DFT results

When thermal ALD of Ru on Ru(10-15) from Ru(dmbd)(CO)3, then CH3OH (doses: 10 Pa for 2 s then 100 Pa for 10 s, with 5 s purges, dmbd: 2,3-dimethylbutadiene) is calculated with a mean-field microkinetic model on r2SCAN+rVV10//rev-vdW-DF2 (worse than guessing on published processes) (remark: this model missed its lab check; every site acts as a step edge in the model; the model has no sink for the precursor's carbon, so any that stays limits growth; no growth of Ru, with solid C favoured; that may be false, as this functional puts deposition too far uphill; not yet steady), the net Ru growth per cycle (200 °C) is 0.00 atoms/nm².